First-principles data

| Compound | Method | Remark | Terrace diffusion hop rate per path at 25 °C [s⁻¹] | Terrace diffusion hop rate per path at 100 °C [s⁻¹] |
|---|---|---|---|---|
| one Mn adatom at the triangular-microfaceted B step of the Pd(111) surface | transition-state theory on PBEsol | the same calculation in r2SCAN+rVV10 missed its lab check on barriers | 3.6e+10 | 8.3e+10 |